Computed values

p(2×1)-O/Mo(110) (0.5 ML, threefold hollow), Mo atom (bonded to 6 C) of intact adsorbed Mo(CO)6, at a coverage of 0.89/nm² by RPBE ΔSCF on r2SCAN+rVV10 geometries (remark: its lab check passed, but had no case like this; at best metastable, as a reacted form is lower; less sure for a transition metal in a compound) => Mo 3d5/2 binding energy (referenced to the Fermi level, calibrated to one measured line) 227.95 eV, Mo 3d5/2 binding energy shift relative to the substrate peak 0.05 eV